Computed values

We ran r²SCAN+rVV10 on BSe in R-3m and found that its min. optical phonon freq. at Γ (imag. as negative) is 131.9 cm-1, its lattice thermal conductivity at 300 K, averaged over x, y and z is 78.16 W/m·K, its phonon thermal conductivity perpendicular to the c-axis at 300 K is 115.1 W/m·K, its phonon thermal conductivity along the c-axis at 300 K is 4.298 W/m·K and its Tr(κL)/3 at 300 K with zero isotopic mass variance is 162.4 W/m·K.